molybdenum (110) surface with a quarter of its top-layer atoms replaced by gold by RPBE (remark: the added element's arrangement is assumed) => WF 4.59 eV